- cubic Sc2O3 in Ia-3, Ga migration by the interstitial mechanism, path: the lowest for long-range travel, charge +3: HSE06 hybrid DFT (remark: not checked against measurements) lowest eigenvalue of the saddle-point elastic dipole tensor relative to the orientation-averaged ground state (positive for lattice expansion) -1.7 eV, middle eigenvalue of ΔP = P_saddle − ⟨P_ground state⟩, with ⟨ ⟩ the average over orientations (positive for lattice expansion) 10.2 eV, largest principal value of the saddle-point elastic dipole tensor relative to the orientationally averaged ground-state dipole tensor (positive for lattice expansion) 13.5 eV
- undercoordinated Si site (one dangling bond, three bonds to C) occupied by Al instead of Si near the interface of SiO₂ on {0001}-oriented 4H-SiC, 0.8 Å into the 4H-SiC from its (0001) silicon-face interface with SiO₂ (interface 1): HISS (remark: one site in one model; shallow levels aren't counted) energetically favored charge state across the whole 4H-SiC bandgap 0.00 e
- corundum-type gallium(III) oxide, Siᵢ, net charge +4 e: HSE06 (partly with r²SCAN force constants) + T-matrix (remark: not checked against measurements; the defect's scattering is probably a little low; a charged defect's resonance can depend on the cell's size) lowest frequency of resonant phonon scattering, identified from phase shifts, sharp or broad 3.1 THz
- silanol-terminated SiO₂ (α-cristobalite, (101) face) with 4.9 single ≡Si–OH sites per nm², adsorbed product of the step Ni(CO)4 → Ni(CO)3* + CO, surface concentration Γ = 0.61 nm⁻²: r²SCAN on r²SCAN+rVV10 geometries (remark: the product may have lower forms) vacuum-level shift upon adsorption (vs. the adsorbate-free surface) 0.06 eV
- a single Ni adatom at a B step (with a triangular microfacet) of Rh(111): r²SCAN+rVV10 (remark: the slab's magnetism may be an artefact) ΔE(terrace → step foot) -0.749 eV
- alpha-gallium nitride, nearest-neighbor Sc_Ga–Mn_Ga pair, charge -1, spin 5/2, about Cs symmetry, nucleus: Ga with 4 N at 1.91 to 1.97 Å, 3.17 Å from the atom with the most spin: PBEsol on HSE06 geometries (remark: the isotropic part lacks core polarization) ⁶⁹Ga isotropic hyperfine coupling 10.9 MHz, ⁶⁹Ga anisotropic hyperfine parameter b (A∥ = a + 2b) 0.65 MHz
- ordered Hf₀.₅Zr₀.₅O₂ in Pc, #7, nearest-neighbor Si_Hf–Al_Zr pair, polar orthorhombic phase, Hf and Zr in alternate (001) planes, charge 0, spin 1/2, about C1 symmetry, nucleus: Zr with 7 O at 2.03 to 2.33 Å, 3.58 Å from the atom with the most spin: r²SCAN on HSE06 geometries (remark: a lower, rearranged state exists; the isotropic part is numerically unsure by about 3 MHz; the isotropic part lacks core polarization; in a test radical the isotropic part was over 25% off the all-electron value) a_iso(⁹¹Zr) 3.03 MHz
- ferroelectric orthorhombic hafnia, nearest-neighbor Sr_Hf–N_O pair, charge +2, at a 3-fold site of O, C1 symmetry, local vibrational mode: the 2nd highest of 2, an asymmetric O-N-O stretch: HSE06 at r²SCAN's lattice (remark: its lab check passed, but had no case like this) ω_harm 1063 cm^-1
- cubic yttria, nearest-neighbor Hf_Y–Ge_Y pair, charge -1, spin 1/2, on the Y site with 6 O at a mean 2.28 Å and the Y site with 6 O at a mean 2.28 Å, about C1 symmetry, nucleus: Y with 6 O at 2.27 to 2.33 Å, 3.3 Å from the atom with the most spin: r²SCAN on HSE06 geometries Voronoi spin population of the atom 0.056 electrons
- Dy₂O₃ (dysprosia) in Ia3̄, #206, As_O: HSE06 hybrid DFT d_min(As–O), q = +7 1.71 angstrom, off-centre displacement of the As atom at charge +7 2.25 angstrom
- RhSi (rhodium silicide) in Pnma, #62, Cᵢ diffusion, highest saddle point along the three-dimensional migration path, C adjacent to 2 Si and 2 Rh: r2SCAN meta-GGA d_min(C-Si) 1.77 angstrom, d_min(C-Rh) 2.12 angstrom, shortest distance from C to any Si site of the undistorted host lattice 1.33 angstrom, site-to-site distance d for the C jump 1.70 angstrom
- bare anatase-phase TiO₂ (101) substrate, surface Ti atom (bonded to 5 O, and to Cl of the adsorbate; 0.8 Å below the adsorbate-free surface's top heavy atom) beside intact adsorbed HCl, surface concentration Γ = 0.86 nm⁻²: r²SCAN ΔSCF on r²SCAN+rVV10 geometries (remark: its lab check passed, but had no case like this; less sure for a transition metal in a compound) Ti 2p3/2 CLS relative to the substrate component -0.04 eV, Ti 2p3/2 initial-state shift vs. the substrate line -0.25 eV, ΔBE_final(Ti 2p3/2) vs. substrate peak 0.21 eV
- cubic ZnS (F-43m) with Al on 3.12% of the Zn sites (8.0×10²⁰ cm⁻³), periodic array of neutral dopants, at the undoped r2SCAN lattice, no spin-orbit coupling: TASK on r²SCAN geometries (remark: the same calculation in HSE06 missed its lab check; the sampled k-points may miss some valleys) optical gap widening in a charged cell of the undoped host with as many extra electrons and a uniform positive background 0.941 eV, optical effective mass of the undoped host with the same number of electrons added in a jellium background 0.483 m₀, unscreened plasma energy ħω_p of the undoped host at the same electron density in jellium 1.51 eV
- Si (silicon) in Fd3̄m, #227, Ag on an interstitial site at the 90° Lomer dislocation, Burgers vector 1/2⟨110⟩, line along ⟨110⟩, glide plane (001), core structure: 5/7 ring, one defect per 15.4 Å of line: HSE06 on r²SCAN geometries (remark: the same calculation in r2SCAN missed its lab check; the crystal between the cell's cores is strongly sheared) binding energy to the dislocation in charge state +1 (positive = attractive) 1.27 eV
- Rh substituting for one Al atom at a depth of 5.5 Å in Al-terminated γ-TiAl(110), indexed on the four-atom unit cell: rev-vdW-DF2 vertical position of Rh above the clean surface's outermost atoms -5.57 angstrom, Δr(Rh) relative to the lattice site 0.02 angstrom, shortest Rh–Al distance 2.73 angstrom, shortest Rh–Ti distance 2.81 angstrom, Bader charge of the rhodium atom -2.20 e, largest host-lattice atomic displacement u_max 0.10 angstrom
- Nb₂N (diniobium nitride) in P3̄1m, #162, Auᵢ: r2SCAN meta-GGA (remark: not checked against measurements; a lower, disordered structure isn't counted) dissolution energy of Au, referenced to bulk Au 6.50 eV